1. LaRu2Si (lanthanum ruthenium silicide) in Cmcm, No. 63: the RPA on a reaction (on r²SCAN's orbitals) RPA reaction energy for releasing solid La -0.04 eV per La atom